Crystal; System; Theory; Remark; Result
amorphous In-Ga-Zn-O (In:Ga:Zn = 2:2:1); "O atom (of a hydroxyl; neighbours Ga at 1.99 Å (which has 4 O), In at 2.24 Å (6 O), In at 2.25 Å (6 O); H at 0.988 Å; 0.99 Å from the defect) at interstitial H (charge +1; as a hydroxyl; nearest metals In at 2.6 Å, Ga at 2.6 Å, In at 2.7 Å, Ga at 2.7 Å and Ga at 3.0 Å), broadening = 1 eV, energy calibrated to expt. ZnO peak"; LAK with a full core hole on r2SCAN geometries; "such values missed their lab check; a learned potential made the glass"; "O K-edge onset energy (σ = 0.25 Mb) 534.12 eV; O K-edge XAS centroid (528–548 eV) 539.45 eV; energy position of peak 1 of 2 in the O K-edge X-ray absorption near-edge structure 536.1 eV; energy of the 2nd of 2 peaks in the O K-edge XANES 539.5 eV"
amorphous In-Ga-Zn-O (In:Ga:Zn = 5:1:3); O atom (neighbours Zn at 1.86 Å (which has 4 O), In at 2.12 Å (5 O), In at 2.20 Å (6 O), Zn at 2.28 Å (5 O)), defect-free, melt-quenched sample 1, broadened by 1 eV, energy scale aligned to the experimental peak of ZnO; r2SCAN with half a core hole; "such values missed their lab check; a learned potential made the glass"; "O K-edge onset energy (σ = 0.25 Mb) 531.52 eV; O K-edge XAS centroid (528–548 eV) 538.71 eV; energy position of peak 1 of 3 in the O K-edge X-ray absorption near-edge structure 534.6 eV; energy of the 2nd of 3 peaks in the O K-edge XANES 538.5 eV; O K-edge absorption peak energy (3rd of 3 peaks) 544.7 eV"
amorphous In-Ga-Zn-O (In:Ga:Zn = 4:2:3); "O atom (neighbours Ga at 1.90 Å (which has 3 O), In at 2.07 Å (5 O), In at 2.33 Å (6 O), In at 2.40 Å (5 O); 2.42 Å from the defect) at an O vacancy (charge 0; the missing O was bonded to 2 In and 1 Ga; nearest metals Ga at 1.6 Å, In at 1.8 Å, In at 1.9 Å, In at 3.1 Å and Ga at 3.3 Å), broadening = 1 eV, energy calibrated to expt. ZnO peak"; r2SCAN with a full core hole; "such values missed their lab check; a learned potential made the glass"; "O K-edge onset energy (σ = 0.25 Mb) 531.63 eV; O K-edge XAS centroid (528–548 eV) 538.29 eV; energy position of peak 1 of 3 in the O K-edge X-ray absorption near-edge structure 533.1 eV; energy of the 2nd of 3 peaks in the O K-edge XANES 536.5 eV; O K-edge absorption peak energy (3rd of 3 peaks) 544.2 eV"
amorphous InGaZnO4 of low density (5.53 g/cm³); O atom (neighbours Ga at 1.83 Å (which has 4 O), In at 2.19 Å (6 O), In at 2.21 Å (6 O)), defect-free, quenched sample 3, rearranged to a lower form, 1 eV broadening, energy scale calibrated to ZnO's measured peak; r2SCAN with half a core hole; "such values missed their lab check; a learned potential made the glass"; "O K-edge onset energy (σ = 0.25 Mb) 531.34 eV; O K-edge XAS centroid (528–548 eV) 538.44 eV; energy position of peak 1 of 2 in the O K-edge X-ray absorption near-edge structure 533.9 eV; energy of the 2nd of 2 peaks in the O K-edge XANES 539.0 eV"
amorphous In-Ga-Zn-O (In:Ga:Zn = 4:1:1); O atom (neighbours Zn at 1.96 Å (which has 4 O), In at 2.02 Å (5 O), In at 2.12 Å (6 O)), defect-free, melt-quenched sample 2, broadened by 1 eV, energy scale aligned to the experimental peak of ZnO; LAK with a full core hole on r2SCAN geometries; "such values missed their lab check; a learned potential made the glass"; "O K-edge onset energy (σ = 0.25 Mb) 531.18 eV; O K-edge XAS centroid (528–548 eV) 538.35 eV; energy position of peak 1 of 3 in the O K-edge X-ray absorption near-edge structure 532.8 eV; energy of the 2nd of 3 peaks in the O K-edge XANES 538.7 eV; O K-edge absorption peak energy (3rd of 3 peaks) 541.0 eV"
amorphous In-Zn oxide (In:Zn = 1:1); O atom (neighbours Zn at 1.91 Å (which has 4 O), Zn at 1.95 Å (4 O), In at 2.09 Å (6 O)), defect-free, quenched sample 2, 1 eV broadening, energy scale calibrated to ZnO's measured peak; r2SCAN with a full core hole; "such values missed their lab check; a learned potential made the glass"; "O K-edge onset energy (σ = 0.25 Mb) 531.27 eV; O K-edge XAS centroid (528–548 eV) 538.46 eV; energy position of peak 1 of 3 in the O K-edge X-ray absorption near-edge structure 533.3 eV; energy of the 2nd of 3 peaks in the O K-edge XANES 537.4 eV; O K-edge absorption peak energy (3rd of 3 peaks) 546.9 eV"
amorphous In-Ga-Zn-O (In:Ga:Zn = 10:1:1); "O atom (of a hydroxyl; neighbours In at 2.24 Å (which has 5 O), In at 2.29 Å (6 O), In at 2.34 Å (6 O); H at 0.974 Å; 0.97 Å from the defect) at interstitial H (charge +1; as a hydroxyl; nearest metals In at 2.6 Å, In at 2.7 Å, In at 2.8 Å, Ga at 3.0 Å and In at 3.2 Å), broadening = 1 eV, energy calibrated to expt. ZnO peak"; r2SCAN with half a core hole; "such values missed their lab check; a learned potential made the glass"; "O K-edge onset energy (σ = 0.25 Mb) 533.74 eV; O K-edge XAS centroid (528–548 eV) 539.47 eV; energy position of peak 1 of 2 in the O K-edge X-ray absorption near-edge structure 536.5 eV; energy of the 2nd of 2 peaks in the O K-edge XANES 541.4 eV"
amorphous In-Ga-Zn-O (In:Ga:Zn = 1:1:4); "O atom (of a hydroxyl; neighbours Ga at 1.90 Å (which has 4 O), Zn at 2.04 Å (4 O); H at 0.981 Å; 0.98 Å from the defect) at interstitial H (charge +1; as a hydroxyl; nearest metals Ga at 2.4 Å, Zn at 2.6 Å, In at 2.6 Å, Ga at 3.1 Å and Ga at 3.5 Å), broadening = 1 eV, energy calibrated to expt. ZnO peak"; LAK with a full core hole on r2SCAN geometries; "such values missed their lab check; a learned potential made the glass"; "O K-edge onset energy (σ = 0.25 Mb) 533.77 eV; O K-edge XAS centroid (528–548 eV) 539.27 eV; energy position of peak 1 of 3 in the O K-edge X-ray absorption near-edge structure 536.0 eV; energy of the 2nd of 3 peaks in the O K-edge XANES 538.4 eV; O K-edge absorption peak energy (3rd of 3 peaks) 546.8 eV"
amorphous In-Ga-Zn oxide (In:Ga:Zn = 2:1:2); O atom (neighbours Zn at 1.98 Å (which has 4 O), In at 2.05 Å (4 O), Zn at 2.10 Å (4 O), In at 2.12 Å (6 O)), defect-free, quenched sample 2, 1 eV broadening, energy scale calibrated to ZnO's measured peak; LAK with a full core hole on r2SCAN geometries; "such values missed their lab check; a learned potential made the glass"; "O K-edge onset energy (σ = 0.25 Mb) 531.41 eV; O K-edge XAS centroid (528–548 eV) 538.82 eV; energy position of peak 1 of 2 in the O K-edge X-ray absorption near-edge structure 533.6 eV; energy of the 2nd of 2 peaks in the O K-edge XANES 540.2 eV"
amorphous In-Zn-O with In:Zn = 1:3; "O atom (of a hydroxyl; neighbours Zn at 1.99 Å (which has 4 O), Zn at 2.01 Å (4 O), Zn at 2.02 Å (4 O); H at 0.995 Å; 1.0 Å from the defect) at interstitial H (charge +1; as a hydroxyl; nearest metals Zn at 2.5 Å, Zn at 2.5 Å, Zn at 2.5 Å, Zn at 2.6 Å and Zn at 2.7 Å), broadening = 1 eV, energy calibrated to expt. ZnO peak"; LAK with a full core hole on r2SCAN geometries; "such values missed their lab check; a learned potential made the glass"; "O K-edge onset energy (σ = 0.25 Mb) 533.96 eV; O K-edge XAS centroid (528–548 eV) 539.61 eV; energy position of peak 1 of 2 in the O K-edge X-ray absorption near-edge structure 536.3 eV; energy of the 2nd of 2 peaks in the O K-edge XANES 539.8 eV"
amorphous In-Ga-Zn-O (In:Ga:Zn = 1:1:2); mean spectrum of 32 random O atoms, 1 eV-broadened spectrum of the pristine material, energy-calibrated to the exp. ZnO peak; LAK with a full core hole on r2SCAN geometries; "such values missed their lab check; a learned potential made the glass"; "O K-edge onset energy (σ = 0.25 Mb) 531.96 eV; O K-edge XAS centroid (528–548 eV) 538.51 eV; photon energy hν of the single maximum in the O K-edge photoabsorption cross-section 534.5 eV"
amorphous In-Ga-O with In:Ga = 1:1; "O atom (neighbours Ga at 1.92 Å (which has 4 O), In at 2.12 Å (5 O), In at 2.15 Å (5 O); 2.53 Å from the defect) at an O vacancy (charge 0; the missing O was bonded to 3 Ga; nearest metals Ga at 1.5 Å, Ga at 1.7 Å, Ga at 2.5 Å, In at 3.0 Å and Ga at 3.3 Å), broadening = 1 eV, energy calibrated to expt. ZnO peak"; r2SCAN with half a core hole; "such values missed their lab check; a learned potential made the glass"; "O K-edge onset energy (σ = 0.25 Mb) 530.80 eV; O K-edge XAS centroid (528–548 eV) 538.48 eV; energy position of peak 1 of 4 in the O K-edge X-ray absorption near-edge structure 533.5 eV; energy of the 2nd of 4 peaks in the O K-edge XANES 535.5 eV; O K-edge absorption peak energy (3rd of 4 peaks) 538.0 eV; energy position of peak 4 of 4 in the O K-edge X-ray absorption near-edge structure 542.8 eV"
amorphous In-Ga-Zn-O (In:Ga:Zn = 5:1:6); O atom (neighbours Zn at 2.01 Å (which has 4 O), Zn at 2.04 Å (4 O), In at 2.09 Å (5 O), In at 2.12 Å (6 O)), defect-free, melt-quenched sample 4, broadened by 1 eV, energy scale aligned to the experimental peak of ZnO; r2SCAN with a full core hole; "such values missed their lab check; a learned potential made the glass"; "O K-edge onset energy (σ = 0.25 Mb) 531.81 eV; O K-edge XAS centroid (528–548 eV) 538.83 eV; energy position of peak 1 of 3 in the O K-edge X-ray absorption near-edge structure 534.2 eV; energy of the 2nd of 3 peaks in the O K-edge XANES 539.6 eV; O K-edge absorption peak energy (3rd of 3 peaks) 545.6 eV"
Ga2O3 with an amorphous structure; O atom (neighbours Ga at 1.84 Å (which has 4 O), Ga at 1.90 Å (5 O), Ga at 1.91 Å (5 O)), defect-free, melt-quenched sample 1, broadened by 1 eV, energy scale aligned to the experimental peak of ZnO; LAK with a full core hole on r2SCAN geometries; "such values missed their lab check; a learned potential made the glass"; "O K-edge onset energy (σ = 0.25 Mb) 533.01 eV; O K-edge XAS centroid (528–548 eV) 538.99 eV; energy position of peak 1 of 4 in the O K-edge X-ray absorption near-edge structure 535.3 eV; energy of the 2nd of 4 peaks in the O K-edge XANES 538.1 eV; O K-edge absorption peak energy (3rd of 4 peaks) 541.1 eV; energy position of peak 4 of 4 in the O K-edge X-ray absorption near-edge structure 545.3 eV"
amorphous In-Ga-Zn oxide (In:Ga:Zn = 1:3:2); O atom (neighbours Zn at 1.85 Å (which has 4 O), Ga at 1.85 Å (4 O), Ga at 1.88 Å (4 O)), defect-free, quenched sample 4, 1 eV broadening, energy scale calibrated to ZnO's measured peak; LAK with a full core hole on r2SCAN geometries; "such values missed their lab check; a learned potential made the glass"; "O K-edge onset energy (σ = 0.25 Mb) 532.78 eV; O K-edge XAS centroid (528–548 eV) 538.85 eV; energy position of peak 1 of 2 in the O K-edge X-ray absorption near-edge structure 535.0 eV; energy of the 2nd of 2 peaks in the O K-edge XANES 547.2 eV"
amorphous In-Ga oxide (In:Ga = 3:1); O atom (neighbours Ga at 1.81 Å (which has 5 O), In at 2.08 Å (5 O), In at 2.09 Å (6 O)), defect-free, quenched sample 1, 1 eV broadening, energy scale calibrated to ZnO's measured peak; r2SCAN with a full core hole; "such values missed their lab check; a learned potential made the glass"; "O K-edge onset energy (σ = 0.25 Mb) 531.96 eV; O K-edge XAS centroid (528–548 eV) 538.80 eV; energy position of peak 1 of 3 in the O K-edge X-ray absorption near-edge structure 534.8 eV; energy of the 2nd of 3 peaks in the O K-edge XANES 540.2 eV; O K-edge absorption peak energy (3rd of 3 peaks) 543.3 eV"
amorphous In2O3; O atom (neighbours In at 2.02 Å (which has 5 O), In at 2.15 Å (6 O), In at 2.17 Å (5 O)), defect-free, quenched sample 2, 1 eV broadening, energy scale calibrated to ZnO's measured peak; r2SCAN with a full core hole; "such values missed their lab check; a learned potential made the glass"; "O K-edge onset energy (σ = 0.25 Mb) 531.20 eV; O K-edge XAS centroid (528–548 eV) 538.15 eV; energy position of peak 1 of 3 in the O K-edge X-ray absorption near-edge structure 533.4 eV; energy of the 2nd of 3 peaks in the O K-edge XANES 537.4 eV; O K-edge absorption peak energy (3rd of 3 peaks) 539.8 eV"
amorphous In-Ga-Zn-O (In:Ga:Zn = 3:1:1); O atom (neighbours Ga at 2.01 Å (which has 5 O), In at 2.20 Å (5 O), In at 2.20 Å (5 O), In at 2.27 Å (5 O)), defect-free, melt-quenched sample 3, broadened by 1 eV, energy scale aligned to the experimental peak of ZnO; LAK with a full core hole on r2SCAN geometries; "such values missed their lab check; a learned potential made the glass"; "O K-edge onset energy (σ = 0.25 Mb) 531.69 eV; O K-edge XAS centroid (528–548 eV) 538.51 eV; energy position of peak 1 of 3 in the O K-edge X-ray absorption near-edge structure 533.1 eV; energy of the 2nd of 3 peaks in the O K-edge XANES 539.1 eV; O K-edge absorption peak energy (3rd of 3 peaks) 544.1 eV"
amorphous In-Ga-Zn-O (In:Ga:Zn = 1:2:1); "O atom (neighbours Ga at 1.82 Å (which has 4 O), In at 2.06 Å (4 O), In at 2.24 Å (5 O); 3.21 Å from the defect) at an O vacancy (charge +2; the missing O was bonded to 2 Ga and 1 Zn; nearest metals Zn at 2.1 Å, Ga at 2.7 Å, Ga at 2.9 Å, Ga at 3.3 Å and Ga at 3.3 Å), broadening = 1 eV, energy calibrated to expt. ZnO peak"; LAK with a full core hole on r2SCAN geometries; "such values missed their lab check; a learned potential made the glass; includes a lasting rearrangement of the glass"; "O K-edge onset energy (σ = 0.25 Mb) 531.40 eV; O K-edge XAS centroid (528–548 eV) 538.44 eV; energy position of peak 1 of 2 in the O K-edge X-ray absorption near-edge structure 532.7 eV; energy of the 2nd of 2 peaks in the O K-edge XANES 537.1 eV"